Crystal, Symmetry, Theory, E_form [eV/atom]
TiAg5, No. 189, HSE, 0.13